DFT results

crystal, symmetry, system, theory, remark, result
SnCdSe2, -, "freestanding sheet, uniaxially strained by +3% along a shortest lattice vector, transverse dimensions unchanged", r²SCAN+D3(BJ), -, m_h* (harmonic average over directions) 0.693 m₀; E_strain 4.274 meV atom⁻¹; 2D uniaxial stress σ (positive in tension) 0.823 N/m
scandium orthotantalate (ScTaO4), "Cmmm, #65", -, WC, -, m_h* (harmonic average over directions) 2.088 m₀
LaBiSc2O6, "P-3m1, #164", -, r2SCAN, -, m_h* (harmonic average over directions) 1.524 m₀
Zn6S2Se3Te, "P3m1, #156", -, PBE, doubtful: the gap is so narrow that the bands may be inverted, m_h* (harmonic average over directions) 0.249 m₀
In3Ga2AlN6, "Cm, #8", -, PBE, -, m_h* (harmonic average over directions) 0.242 m₀
Cs3BiSbBr9, P3m1, -, PBEsol, -, m_h* (harmonic average over directions) 1.050 m₀
titanium orthosilicate (TiSiO4), "P321, #150", -, PBEsol, -, m_h* (harmonic average over directions) 1.542 m₀
h-boron nitride, -, -, r2SCAN, doubtful, m_h* (harmonic average over directions) 0.977 m₀
villiaumite (sodium fluoride), -, -, WC, -, m_h* (harmonic average over directions) 2.322 m₀
Sc5BN6, "R32, #155", -, r²SCAN+rVV10, -, m_h* (harmonic average over directions) 0.695 m₀
In2Al3As5, "R3m, #160", under biaxial strain of +2% in the (0001) plane, LAK, -, "m_h* (harmonic average over directions) 0.217 m₀; E_strain 8.924 meV atom⁻¹; average in-plane normal stress (+ tensile, − compressive) 2.762 GPa"
CdZn3S4, P3m1, -1.5% biaxial strain in the (0001) plane, PBEsol, -, "m_h* (harmonic average over directions) 0.553 m₀; E_strain 4.328 meV atom⁻¹; average in-plane normal stress (+ tensile, − compressive) -2.082 GPa"
Mg3Zn5O8, "Pm, #6", -, PW91, -, m_h* (harmonic average over directions) 0.768 m₀
Pb9TiO11, "P4, #75", under biaxial strain of -2.25% in the (001) plane, PBE+D3(BJ), -, "m_h* (harmonic average over directions) 1.767 m₀; average in-plane normal stress (+ tensile, − compressive) -2.252 GPa"
CdIn2Se2Te2, "C2, #5", +3% uniaxial deformation along [100], LDA, -, "m_h* (harmonic average over directions) 0.156 m₀; E_strain 4.368 meV atom⁻¹; uniaxial stress (+ tensile, − compressive) 1.508 GPa"
actinium(III) iodide (AcI3), "P6_3/m, #176", -, PBEsol, -, m_h* (harmonic average over directions) 0.673 m₀